Relaxed structures from a DFT study of Ga on As's site near the interface of HfO2 on GaAs(110)

They can include metastable forms and reference structures, such as a clean host or a free molecule. Learned potentials proposed many of the starting structures, and made any amorphous part.

A periodic cell (As47Ga49H4Hf39O78), relaxed in r2SCAN:
217
Lattice="11.3358 0 0 0 12.0234 0 -0.0142 0.5917 27.5038" pbc="T T T"
Ga 8.194 2.264 0.105
As 1.237 0.097 0.311
As 6.879 4.365 0.286
Ga 2.822 2.037 0.439
As 1.314 4.031 0.432
Ga 8.678 10.366 0.489
Ga 8.486 6.154 0.633
Ga 2.648 10.145 0.581
As 1.279 8.072 0.722
As 7.322 8.308 0.662
Ga 2.613 6.021 0.805
Ga 5.834 0.165 2.198
As 9.799 2.159 2.192
Ga 0 0.209 2.408
As 4.286 2.096 2.418
Ga 5.646 4.154 2.417
As 4.297 10.22 2.378
Ga 11.295 4.067 2.457
As 4.303 6.185 2.516
Ga 5.684 8.217 2.517
As 9.936 6.119 2.563
As 9.944 10.229 2.563
Ga 11.239 8.178 2.703
As 7.066 0.137 4.348
Ga 8.499 2.128 4.301
As 1.41 0.181 4.432
Ga 2.903 2.127 4.445
As 1.448 4.12 4.411
As 7.065 4.12 4.425
Ga 2.846 10.208 4.404
Ga 8.462 6.125 4.511
Ga 2.839 6.151 4.503
As 7.085 8.163 4.513
Ga 8.482 10.187 4.516
As 1.453 8.173 4.558
As 9.906 2.14 6.335
Ga 0.011 4.13 6.402
Ga 5.667 4.133 6.45
As 4.229 10.166 6.428
Ga 5.666 12.148 6.365
Ga -0.003 0.146 6.462
As 4.262 2.129 6.47
As 4.254 6.138 6.512
As 9.923 6.14 6.473
Ga 0.013 8.146 6.541
Ga 5.644 8.163 6.492
As 9.934 10.142 6.498
Ga 8.471 2.127 8.334
As 7.123 12.104 8.332
As 1.417 4.135 8.408
Ga 2.838 2.128 8.471
As 7.071 4.145 8.455
Ga 2.833 6.125 8.532
Ga 8.482 6.154 8.461
As 1.442 8.138 8.53
As 7.037 8.142 8.505
Ga 8.537 10.111 8.518
Ga 2.822 10.174 8.452
As 1.403 12.166 8.487
As 9.928 2.125 10.29
Ga 5.734 12.117 10.322
As 4.312 2.058 10.43
Ga 11.315 4.11 10.405
As 9.906 6.134 10.442
Ga 5.614 4.131 10.454
Ga 5.564 8.151 10.503
As 10.011 10.115 10.522
As 4.198 10.181 10.469
Ga 0.033 12.172 10.546
As 4.126 6.085 10.642
Ga 0.055 8.083 10.555
Ga 1.643 4.048 12.169
As 7.305 12.193 12.222
Ga 8.544 2.289 12.267
Ga 8.372 6.228 12.348
As 7.049 4.185 12.434
Ga 3.042 2.104 12.525
As 7.016 8.239 12.453
Ga 8.581 10.131 12.502
Ga 2.763 10.197 12.504
As 1.456 8.116 12.62
As 1.426 12.238 12.624
Ga 2.895 6.102 13.021
Ga 5.697 12.086 13.943
Ga 0.114 4.894 13.957
As 10.277 2.528 14.054
As 9.63 6.382 14.418
Ga 11.163 8.333 14.432
As 4.166 10.226 14.435
Ga 5.752 4.135 14.53
Ga 5.727 8.301 14.543
As 4.383 2.05 14.567
Ga 11.175 12.326 14.598
As 9.777 10.319 14.7
As 4.466 6.196 14.903
H 9.354 2.79 15.241
O 1.257 5.324 15.32
O 6.503 11.681 15.607
H 6.689 8.564 15.743
O 7.072 4.14 15.954
O 0.401 8.109 16.327
O 0.081 0.781 16.508
Hf 4.377 11.972 16.623
Hf 8.353 5.656 16.753
Hf 1.538 6.355 16.874
O 8.671 7.934 17.235
O 9.072 3.861 17.34
O 6.552 6.319 17.44
Hf 10.242 9.114 17.357
Hf 7.247 11.658 17.39
O 3.084 1.238 17.47
O 5.858 1.23 17.47
O 2.73 10.799 17.486
O 8.528 1.358 17.649
Hf 10.392 2.37 17.647
Hf 6.929 2.905 17.616
O 3.21 7.546 17.634
O 2.856 4.971 17.722
O 5.081 3.821 17.821
O 5.374 10.553 17.794
O 8.986 10.702 17.833
O 0.159 5.54 17.981
Hf 4.627 5.984 17.96
Hf 1.298 12.24 18.057
O 1.083 2.505 18.21
Hf 3.208 3.07 18.384
Hf 3.707 9.347 18.483
O 0.062 10.465 18.7
O 8.717 5.995 18.765
Hf 7.416 7.605 18.937
O 10.803 0.978 19.133
O 10.667 7.958 19.054
O 5.272 7.792 19.217
O 7.262 11.834 19.501
Hf 10.549 5.939 19.64
Hf 9.336 11.721 19.624
O 7.16 3.251 19.656
O 10.428 3.506 19.692
O 2.155 9.104 19.872
O 7.701 9.312 19.89
O 1.927 0.701 19.988
O 4.34 2.171 20.037
O 4.921 5.25 19.967
O 2.25 3.779 20.06
O 4.199 10.41 20.226
Hf 0.722 2.437 20.45
Hf 0.167 9.18 20.387
Hf 6.281 10.515 20.645
O 7.244 6.855 20.832
Hf 8.777 3.42 20.939
O 8.935 1.281 20.983
Hf 5.528 3.481 20.961
O 0.669 6.4 21.036
O 10.135 10.63 21.108
Hf 3.492 0.607 21.239
O 9.403 5.315 21.232
Hf 5.251 6.812 21.25
O 3.282 7.087 21.451
Hf 2.266 5.187 21.566
O 5.426 12.134 21.618
O 10.046 8.063 21.688
Hf 3.125 9.186 21.748
O 5.287 8.848 21.872
O 0.159 1.299 22.095
O 0.89 3.715 22.125
O 7.215 4.358 22.118
O 4.107 4.302 22.243
O 1.141 8.933 22.245
O 7.531 10.875 22.344
O 2.89 1.885 22.582
Hf 8.169 6.282 22.583
O 3.053 11.081 22.576
O 5.929 2.337 22.713
Hf 9.191 9.593 22.75
Hf 9.662 0.911 22.878
O 9.319 3.012 22.865
Hf 0.194 7.262 23.071
O 5.862 6.52 23.177
O 7.737 8.283 23.345
O 1.772 5.908 23.387
Hf 6.254 12.289 23.413
O 9.984 6.066 23.621
Hf 0.938 2.432 23.756
O 10.021 11.156 23.814
Hf 5.794 8.662 23.91
O 3.527 8.829 23.941
Hf 4.219 3.058 23.959
Hf 7.586 3.2 24.009
O 7.905 1.155 24.056
O 10.25 8.611 24.19
O 5.53 10.615 24.303
O 4.583 0.973 24.494
O 7.801 5.34 24.486
O 10.706 1.461 24.626
Hf 3.408 11.4 24.567
O 1.712 12.456 24.675
O 2.422 3.227 24.842
O 3.998 5.059 24.785
O 0.175 4.233 24.896
O 5.91 3.545 25.021
Hf 5.809 5.697 25.2
O 0.875 7.285 25.174
Hf 2.026 5.263 25.295
O 0.954 9.884 25.338
Hf 9.806 5.096 25.38
Hf 11.297 11.68 25.411
O 5.674 7.636 25.564
Hf 2.547 8.546 25.669
O 8.803 3.381 25.787
Hf 10.723 8.58 26.097
O 3.412 10.32 26.316
O 3.105 6.777 26.43
O 9.728 6.788 26.572
O 10.001 10.433 26.61
H 3.864 2.603 26.79
H 6.399 8.867 26.976
As 7.022 0.693 27.495

A periodic cell (As47Ga49H4Hf39O78, charge +1, net moment 1 μB), relaxed in r2SCAN:
217
Lattice="11.3358 0 0 0 12.0234 0 -0.0142 0.5917 27.5038" pbc="T T T"
As 7.039 0.121 0.008
Ga 8.198 2.278 0.113
As 1.242 0.114 0.31
As 6.886 4.378 0.289
Ga 2.82 2.06 0.452
As 1.308 4.048 0.46
Ga 8.683 10.378 0.488
Ga 8.493 6.165 0.631
Ga 2.652 10.159 0.578
As 1.285 8.086 0.723
As 7.327 8.322 0.66
Ga 2.618 6.034 0.809
Ga 5.836 0.203 2.213
As 9.808 2.193 2.211
Ga 0.006 0.242 2.409
As 4.285 2.134 2.436
Ga 5.648 4.187 2.419
As 4.304 10.254 2.379
Ga 11.301 4.1 2.501
As 4.306 6.217 2.521
Ga 5.69 8.248 2.514
As 9.941 6.152 2.571
As 9.948 10.263 2.565
Ga 11.244 8.213 2.702
Ga 8.508 2.182 4.315
As 1.422 0.233 4.434
As 7.069 0.194 4.37
As 7.066 4.167 4.432
Ga 2.855 10.26 4.402
Ga 2.905 2.183 4.465
As 1.449 4.174 4.487
Ga 2.844 6.203 4.508
Ga 8.466 6.169 4.513
As 7.092 8.21 4.515
Ga 8.482 10.24 4.514
As 1.459 8.227 4.56
Ga 5.669 0.2 6.386
As 9.925 2.208 6.358
As 4.236 10.236 6.434
Ga 0.014 0.215 6.457
As 4.25 2.2 6.505
Ga 0.019 4.2 6.507
Ga 5.665 4.194 6.451
As 4.256 6.202 6.517
As 9.932 6.206 6.482
Ga 0.012 8.217 6.535
Ga 5.647 8.231 6.486
As 9.945 10.225 6.491
Ga 8.496 2.21 8.346
As 7.115 0.182 8.369
As 7.084 4.21 8.45
Ga 8.478 6.228 8.444
Ga 2.819 10.246 8.444
As 1.398 0.215 8.502
Ga 2.824 2.201 8.511
Ga 2.853 6.219 8.541
As 1.44 8.213 8.522
As 7.086 8.251 8.472
Ga 8.556 10.218 8.504
As 1.42 4.223 8.593
As 9.934 2.21 10.34
Ga 5.693 12.199 10.349
Ga 5.637 4.217 10.438
As 4.269 2.179 10.486
As 4.286 6.26 10.54
As 9.865 6.253 10.457
Ga 0.058 8.172 10.54
Ga 5.654 8.3 10.452
As 10.007 10.197 10.523
As 4.186 10.258 10.465
Ga 11.235 4.245 10.61
Ga 0.032 12.245 10.559
Ga 8.453 2.291 12.24
As 7.265 12.195 12.231
Ga 1.759 4.215 12.341
Ga 8.307 6.281 12.33
As 7.018 4.225 12.445
As 6.997 8.309 12.47
Ga 2.751 10.222 12.495
Ga 8.595 10.154 12.51
Ga 3.046 2.103 12.632
As 1.47 8.11 12.575
Ga 3.114 6.219 12.75
As 1.402 12.277 12.65
Ga 5.685 12.078 13.971
As 10.043 2.343 14.143
Ga 11.058 4.599 14.155
As 9.554 6.402 14.401
Ga 11.205 8.261 14.412
As 4.135 10.237 14.436
Ga 5.724 4.169 14.549
As 4.397 2.064 14.627
Ga 5.706 8.325 14.566
Ga 11.19 12.238 14.641
As 9.806 10.242 14.691
As 4.4 6.24 14.831
O 1.18 5.103 15.124
H 9.033 2.526 15.258
O 6.504 11.644 15.613
H 6.667 8.586 15.765
O 7.05 4.114 15.959
O 0.422 8.006 16.281
O 0.102 0.722 16.508
Hf 8.336 5.619 16.749
Hf 1.585 6.212 16.688
Hf 4.384 11.901 16.66
O 8.671 7.888 17.218
O 9.098 3.821 17.293
Hf 10.264 9.046 17.346
O 6.532 6.284 17.436
Hf 7.26 11.599 17.398
O 3.087 1.169 17.483
O 5.866 1.179 17.484
O 2.741 10.729 17.495
Hf 10.399 2.319 17.65
Hf 6.93 2.853 17.62
O 2.875 4.872 17.592
O 3.178 7.448 17.628
O 8.537 1.31 17.655
O 5.093 3.774 17.84
O 5.386 10.496 17.81
O 9.006 10.645 17.827
O 0.209 5.523 17.88
Hf 4.623 5.925 17.984
Hf 1.303 12.169 18.072
O 1.088 2.454 18.199
Hf 3.205 3.01 18.37
Hf 3.694 9.256 18.495
O 8.73 5.946 18.743
O 0.088 10.392 18.68
Hf 7.415 7.566 18.932
O 10.656 7.895 19.036
O 10.815 0.922 19.132
O 5.26 7.754 19.207
O 7.271 11.796 19.496
O 7.171 3.219 19.648
Hf 10.589 5.862 19.573
Hf 9.338 11.679 19.627
O 10.44 3.472 19.658
O 2.158 9.04 19.872
O 7.688 9.274 19.872
O 1.933 0.668 19.988
O 4.337 2.142 20.034
O 2.244 3.77 20.026
O 4.901 5.226 19.956
O 4.19 10.361 20.224
Hf 0.733 2.402 20.444
Hf 0.168 9.106 20.378
Hf 6.271 10.477 20.635
O 7.24 6.812 20.815
Hf 8.788 3.403 20.934
O 8.952 1.255 20.975
Hf 5.532 3.447 20.951
O 0.672 6.378 20.992
O 10.147 10.574 21.088
Hf 3.493 0.58 21.246
O 9.428 5.295 21.194
Hf 5.25 6.776 21.266
O 3.285 7.061 21.458
Hf 2.262 5.167 21.552
O 5.429 12.105 21.602
O 10.042 8.028 21.697
Hf 3.127 9.159 21.756
O 5.294 8.813 21.867
O 0.169 1.279 22.093
O 0.894 3.692 22.108
O 7.231 4.339 22.103
O 4.117 4.29 22.226
O 1.142 8.901 22.239
O 7.535 10.847 22.33
O 2.894 1.873 22.575
Hf 8.195 6.264 22.563
O 3.056 11.059 22.58
O 5.933 2.32 22.695
Hf 9.199 9.573 22.748
Hf 9.67 0.898 22.876
O 9.329 2.998 22.856
Hf 0.195 7.24 23.075
O 5.871 6.499 23.179
O 7.745 8.258 23.33
O 1.766 5.881 23.377
Hf 6.261 12.27 23.398
O 9.998 6.031 23.61
Hf 0.944 2.419 23.756
O 10.031 11.142 23.805
Hf 4.225 3.051 23.948
Hf 5.807 8.646 23.907
O 3.536 8.805 23.94
O 7.909 1.14 24.046
Hf 7.597 3.188 24.006
O 10.254 8.59 24.191
O 5.537 10.602 24.294
O 4.595 0.964 24.482
O 7.813 5.328 24.472
O 10.711 1.451 24.622
Hf 3.416 11.396 24.567
O 1.719 12.45 24.674
O 2.431 3.217 24.836
O 4.003 5.053 24.776
O 0.184 4.22 24.908
O 5.917 3.535 25.008
Hf 5.818 5.686 25.194
O 0.884 7.272 25.171
Hf 2.032 5.256 25.294
O 0.958 9.875 25.334
Hf 9.812 5.087 25.384
Hf 11.303 11.671 25.408
O 5.691 7.625 25.561
Hf 2.554 8.54 25.668
O 8.806 3.375 25.788
Hf 10.729 8.577 26.098
O 3.416 10.318 26.315
O 3.11 6.771 26.433
O 9.733 6.785 26.572
O 10.005 10.431 26.609
H 3.871 2.637 26.811
H 6.404 8.885 26.974

A periodic cell (As47Ga49H4Hf39O78, charge +2), relaxed in r2SCAN:
217
Lattice="11.3358 0 0 0 12.0234 0 -0.0142 0.5917 27.5038" pbc="T T T"
Ga 8.179 2.259 0.09
As 1.231 0.096 0.312
As 6.872 4.361 0.289
Ga 2.81 2.033 0.43
As 1.311 4.027 0.428
Ga 8.67 10.362 0.476
Ga 8.477 6.152 0.622
Ga 2.638 10.14 0.574
As 1.275 8.069 0.728
As 7.313 8.306 0.656
Ga 2.606 6.018 0.801
Ga 5.82 0.165 2.182
As 9.79 2.158 2.182
Ga 11.327 0.207 2.4
As 4.278 2.1 2.409
Ga 11.281 4.067 2.431
Ga 5.635 4.154 2.405
As 4.289 10.222 2.372
As 4.298 6.192 2.513
Ga 5.679 8.22 2.502
As 9.929 6.123 2.555
As 9.935 10.232 2.558
Ga 11.23 8.18 2.693
As 7.057 0.143 4.335
Ga 8.489 2.127 4.275
As 1.407 0.186 4.427
Ga 2.894 2.134 4.423
As 1.443 4.13 4.38
As 7.059 4.129 4.415
Ga 2.845 10.208 4.388
Ga 8.452 6.132 4.487
Ga 2.832 6.159 4.485
As 7.08 8.171 4.503
Ga 8.473 10.192 4.501
As 1.44 8.186 4.558
As 9.899 2.151 6.311
Ga -0.004 4.141 6.341
Ga 5.66 12.151 6.343
Ga 11.33 0.152 6.444
As 4.262 2.14 6.449
Ga 5.667 4.138 6.432
As 4.231 10.171 6.42
As 4.252 6.152 6.501
As 9.917 6.157 6.454
Ga 0.002 8.161 6.532
Ga 5.653 8.162 6.477
As 9.911 10.167 6.497
Ga 8.474 2.13 8.302
As 1.412 4.155 8.335
As 7.093 12.136 8.33
Ga 2.826 2.137 8.428
As 7.075 4.157 8.442
Ga 8.508 6.147 8.447
Ga 2.83 10.179 8.433
Ga 2.831 6.137 8.506
As 7.044 8.144 8.507
As 1.433 8.16 8.521
Ga 8.522 10.121 8.521
As 1.4 12.177 8.476
As 9.925 2.128 10.266
Ga 0.01 4.078 10.324
Ga 5.719 12.122 10.341
As 4.278 2.122 10.411
Ga 5.64 4.155 10.445
As 9.934 6.134 10.443
Ga 0.061 8.09 10.549
Ga 5.588 8.153 10.502
As 9.997 10.133 10.516
As 4.2 10.192 10.458
Ga 0.041 12.171 10.532
As 4.129 6.098 10.614
Ga 1.665 4.064 12.085
Ga 8.553 2.304 12.246
As 7.308 12.209 12.207
Ga 8.404 6.216 12.346
As 7.055 4.197 12.428
Ga 3.086 2.011 12.546
As 7.03 8.237 12.456
Ga 8.591 10.124 12.514
Ga 2.785 10.181 12.494
As 1.446 8.12 12.605
As 1.411 12.236 12.629
Ga 2.92 6.104 12.986
Ga 5.715 12.018 13.942
As 10.279 2.513 14.027
Ga 0.146 4.818 14.029
As 9.672 6.355 14.394
Ga 11.175 8.312 14.447
As 4.17 10.205 14.428
As 4.421 2.051 14.539
Ga 5.772 4.147 14.533
Ga 5.731 8.273 14.544
Ga 11.167 12.321 14.638
As 9.783 10.308 14.685
As 4.449 6.19 14.88
H 9.388 2.857 15.213
O 1.304 5.286 15.334
O 6.502 11.684 15.606
H 6.69 8.54 15.74
O 7.074 4.137 15.944
O 0.4 8.102 16.32
O 0.079 0.78 16.507
Hf 4.38 11.958 16.649
Hf 8.358 5.666 16.769
Hf 1.549 6.342 16.894
O 8.676 7.908 17.221
O 9.078 3.863 17.327
O 3.077 1.238 17.445
O 6.548 6.309 17.434
Hf 10.245 9.098 17.38
Hf 7.259 11.662 17.399
O 5.85 1.227 17.469
O 2.737 10.792 17.491
O 8.522 1.361 17.637
Hf 6.926 2.903 17.619
O 3.21 7.531 17.636
Hf 10.391 2.376 17.681
O 2.857 4.965 17.734
O 5.076 3.815 17.809
O 5.376 10.546 17.792
O 8.993 10.696 17.82
O 0.151 5.539 17.975
Hf 4.634 5.969 17.993
Hf 1.296 12.229 18.066
O 1.082 2.494 18.214
Hf 3.205 3.057 18.395
Hf 3.707 9.331 18.498
O 0.066 10.449 18.703
O 8.711 5.985 18.771
Hf 7.409 7.599 18.952
O 10.802 0.959 19.137
O 10.659 7.948 19.058
O 5.274 7.784 19.217
O 7.265 11.823 19.494
Hf 10.548 5.928 19.65
Hf 9.339 11.701 19.638
O 7.16 3.242 19.652
O 10.425 3.49 19.687
O 2.157 9.093 19.875
O 7.712 9.311 19.88
O 1.934 0.696 19.983
O 4.34 2.165 20.03
O 4.933 5.243 19.963
O 2.246 3.771 20.064
O 4.205 10.395 20.231
Hf 0.172 9.163 20.4
Hf 0.724 2.425 20.465
Hf 6.283 10.503 20.654
O 7.242 6.852 20.838
Hf 8.774 3.409 20.946
O 8.939 1.267 20.984
Hf 5.53 3.467 20.967
O 0.671 6.4 21.03
O 10.144 10.614 21.115
Hf 3.495 0.601 21.245
O 9.405 5.302 21.233
Hf 5.249 6.793 21.273
O 3.283 7.078 21.448
Hf 2.261 5.181 21.57
O 5.432 12.13 21.611
O 10.046 8.052 21.693
Hf 3.129 9.177 21.758
O 5.293 8.834 21.876
O 0.16 1.29 22.103
O 0.883 3.71 22.128
O 7.215 4.352 22.117
O 4.114 4.308 22.236
O 1.144 8.924 22.251
O 7.532 10.864 22.343
O 2.89 1.887 22.577
Hf 8.172 6.275 22.591
O 3.057 11.077 22.579
O 5.928 2.331 22.713
Hf 9.192 9.583 22.757
Hf 9.66 0.905 22.886
O 9.315 3.004 22.868
Hf 0.192 7.256 23.079
O 5.867 6.511 23.189
O 1.769 5.903 23.388
O 7.739 8.274 23.35
Hf 6.252 12.283 23.414
O 9.985 6.056 23.624
Hf 0.933 2.428 23.766
O 10.019 11.149 23.819
Hf 5.799 8.659 23.918
O 3.529 8.819 23.941
Hf 4.216 3.057 23.958
Hf 7.581 3.194 24.012
O 7.901 1.148 24.061
O 10.25 8.603 24.195
O 5.529 10.612 24.307
O 4.582 0.972 24.492
O 7.802 5.331 24.49
O 10.702 1.455 24.632
Hf 3.407 11.401 24.571
O 1.709 12.452 24.681
O 2.423 3.222 24.846
O 3.995 5.058 24.78
O 0.175 4.225 24.901
O 5.906 3.541 25.024
Hf 5.805 5.694 25.202
O 0.874 7.277 25.181
Hf 2.025 5.259 25.293
O 0.951 9.875 25.347
Hf 9.806 5.088 25.383
Hf 11.293 11.672 25.411
O 5.673 7.632 25.57
Hf 2.549 8.541 25.665
O 8.8 3.374 25.795
Hf 10.722 8.573 26.1
O 3.408 10.315 26.32
O 3.105 6.773 26.436
O 9.723 6.781 26.577
O 9.996 10.427 26.616
H 3.866 2.594 26.797
H 6.383 8.86 26.976
As 7.01 0.689 27.492

A periodic cell (As47Ga49H4Hf39O78, charge +2), relaxed in r2SCAN:
217
Lattice="11.3358 0 0 0 12.0234 0 -0.0142 0.5917 27.5038" pbc="T T T"
Ga 8.19 2.272 0.107
As 1.246 0.115 0.302
As 6.885 4.378 0.287
Ga 2.827 2.055 0.434
As 1.317 4.044 0.44
Ga 8.68 10.382 0.487
Ga 8.489 6.168 0.63
As 7.326 8.324 0.649
Ga 2.655 10.162 0.574
As 1.294 8.088 0.729
Ga 2.619 6.03 0.809
Ga 5.833 0.19 2.195
As 9.807 2.181 2.185
Ga 0.008 0.233 2.396
As 4.29 2.123 2.417
Ga 5.647 4.178 2.412
As 4.305 10.245 2.371
Ga 11.297 4.091 2.459
As 4.311 6.212 2.515
Ga 5.691 8.242 2.498
As 9.943 6.145 2.558
As 9.952 10.257 2.559
Ga 11.243 8.205 2.698
As 7.072 0.174 4.347
Ga 8.504 2.161 4.281
As 1.427 0.216 4.421
Ga 2.908 2.166 4.438
As 1.457 4.158 4.418
As 7.072 4.154 4.419
Ga 2.857 10.239 4.388
Ga 2.846 6.189 4.493
Ga 8.464 6.159 4.491
As 7.097 8.198 4.495
Ga 8.485 10.225 4.501
As 1.456 8.213 4.559
As 9.922 2.185 6.311
Ga 0.01 0.193 6.433
Ga 5.672 0.168 6.355
Ga 0.018 4.179 6.398
Ga 5.677 4.176 6.436
As 4.247 10.205 6.416
As 4.271 2.174 6.472
As 4.269 6.184 6.503
As 9.933 6.186 6.453
Ga 0.008 8.196 6.53
Ga 5.665 8.203 6.467
As 9.936 10.208 6.488
Ga 8.494 2.175 8.296
Ga 2.815 2.184 8.439
As 1.418 4.197 8.429
As 7.096 4.186 8.443
Ga 8.515 6.189 8.435
Ga 2.827 10.212 8.414
As 7.098 12.184 8.354
As 1.413 0.185 8.47
Ga 2.854 6.183 8.508
As 1.446 8.185 8.516
As 7.096 8.209 8.47
Ga 8.553 10.185 8.508
As 9.955 2.159 10.258
Ga 5.682 12.166 10.342
Ga 0.005 4.135 10.442
Ga 5.652 4.223 10.434
As 9.936 6.171 10.434
Ga 5.653 8.249 10.442
As 4.187 10.224 10.443
As 4.245 2.205 10.453
Ga 0.085 8.116 10.545
As 10.03 10.155 10.519
Ga 0.055 12.204 10.521
As 4.243 6.219 10.563
Ga 8.498 2.267 12.156
Ga 1.713 4.237 12.189
As 7.282 12.18 12.193
Ga 8.37 6.222 12.286
As 7.062 4.186 12.435
As 7.032 8.257 12.432
Ga 8.607 10.124 12.492
Ga 2.79 10.164 12.485
Ga 3.146 1.987 12.622
As 1.487 8.04 12.607
As 1.421 12.259 12.641
Ga 3.152 6.111 12.856
Ga 5.727 12.035 13.955
As 10.008 2.304 14.101
As 9.502 6.457 14.389
Ga 11.204 8.242 14.431
As 4.181 10.203 14.419
Ga 5.778 8.294 14.548
As 4.451 2.057 14.622
Ga 5.856 4.127 14.586
Ga 11.181 12.236 14.618
As 9.814 10.232 14.671
As 4.513 6.188 14.881
Ga 10.737 4.501 14.972
H 8.903 2.207 15.133
O 1.08 5.112 15.29
O 6.524 11.712 15.618
H 6.728 8.613 15.739
O 7.194 4.02 16.103
O 0.382 8.047 16.321
O 0.094 0.741 16.496
Hf 4.327 11.894 16.649
O 9.85 4.114 16.749
Hf 8.375 5.65 16.707
Hf 1.601 6.284 16.767
O 8.655 7.891 17.234
O 3.042 1.188 17.445
O 6.531 6.278 17.423
Hf 10.232 9.08 17.367
Hf 7.213 11.576 17.42
O 2.728 10.737 17.497
O 5.762 1.113 17.555
O 8.497 1.529 17.61
Hf 10.427 2.338 17.558
O 2.872 4.908 17.621
O 3.218 7.489 17.594
Hf 6.749 2.785 17.704
O 5.016 3.786 17.808
O 5.379 10.482 17.77
O 9.018 10.749 17.791
Hf 4.626 5.942 17.983
O 0.377 5.682 18.102
Hf 1.282 12.179 18.084
O 1.068 2.481 18.191
Hf 3.14 3.035 18.383
Hf 3.696 9.267 18.503
O 8.734 5.832 18.68
O 0.073 10.396 18.692
Hf 7.406 7.535 18.923
O 10.807 0.933 19.114
O 10.53 7.944 19.092
O 5.26 7.747 19.205
O 7.278 11.836 19.494
O 10.368 3.492 19.599
Hf 10.563 5.923 19.641
Hf 9.347 11.703 19.648
O 7.124 3.224 19.662
O 7.632 9.298 19.771
O 2.145 9.046 19.87
O 1.922 0.71 19.977
O 4.316 2.177 20.026
O 2.202 3.785 20.038
O 4.914 5.23 19.96
O 4.197 10.363 20.215
Hf 0.671 2.431 20.428
Hf 0.154 9.116 20.404
Hf 6.269 10.491 20.64
O 7.255 6.828 20.814
Hf 8.759 3.414 20.932
O 8.952 1.271 20.974
Hf 5.496 3.468 20.996
O 0.651 6.436 21.046
O 10.133 10.582 21.102
O 9.407 5.296 21.223
Hf 3.474 0.616 21.251
Hf 5.249 6.79 21.262
O 3.284 7.071 21.45
Hf 2.237 5.189 21.565
O 5.415 12.131 21.589
O 10.021 8.044 21.726
Hf 3.119 9.172 21.757
O 5.295 8.828 21.862
O 0.156 1.295 22.081
O 0.844 3.717 22.096
O 7.206 4.352 22.108
O 4.081 4.306 22.244
O 1.134 8.926 22.252
O 7.521 10.849 22.316
O 2.88 1.9 22.584
Hf 8.178 6.279 22.589
O 3.05 11.077 22.564
O 5.907 2.332 22.715
Hf 9.189 9.585 22.778
Hf 9.662 0.914 22.887
O 9.306 3.009 22.853
Hf 0.186 7.262 23.102
O 5.866 6.511 23.177
O 1.758 5.894 23.387
O 7.734 8.272 23.351
Hf 6.24 12.282 23.394
O 9.982 6.054 23.627
Hf 0.927 2.444 23.746
O 10.019 11.16 23.816
Hf 5.79 8.655 23.912
O 3.523 8.823 23.933
O 7.892 1.145 24.039
Hf 4.207 3.056 23.979
Hf 7.584 3.195 24.018
O 10.247 8.609 24.216
O 5.525 10.612 24.286
O 4.578 0.966 24.486
O 7.799 5.336 24.483
O 10.705 1.466 24.618
Hf 3.399 11.397 24.564
O 1.71 12.459 24.664
O 2.407 3.227 24.844
O 3.993 5.056 24.79
O 0.168 4.234 24.901
O 5.907 3.542 25.024
Hf 5.805 5.694 25.208
O 0.881 7.284 25.184
Hf 2.021 5.265 25.305
O 0.958 9.887 25.342
Hf 9.801 5.094 25.392
Hf 11.303 11.682 25.412
O 5.664 7.634 25.563
Hf 2.554 8.547 25.675
O 8.797 3.374 25.783
Hf 10.73 8.587 26.122
O 3.419 10.322 26.313
O 3.109 6.777 26.435
O 9.734 6.791 26.579
O 10.009 10.444 26.619
H 3.877 2.629 26.791
H 6.4 8.884 26.965
As 7.019 0.707 27.499
